DFT-r2SCAN run on amorphous InGaZnO4 of low density (5.24 g/cm³), Zn atom (bonded to 4 O; 3.94 Å from the defect) at an O vacancy (charge +2; the missing O was bonded to 2 Ga and 2 Zn; nearest metals Zn at 1.8 Å, Zn at 2.5 Å, Ga at 2.5 Å, Ga at 2.6 Å and Zn at 3.5 Å) (remark: not checked against measurements; a learned potential made the glass; includes a lasting rearrangement of the glass; without the cell's charged background, about 0.2 eV higher per unit of positive charge; with the core hole its sign may differ) finished: Zn 1s binding energy shift without final-state effects, relative to the Zn average in the defect-free film = 0.19 eV, Zn 1s binding energy shift in the initial-state approximation, relative to the same atom without the defect = -0.09 eV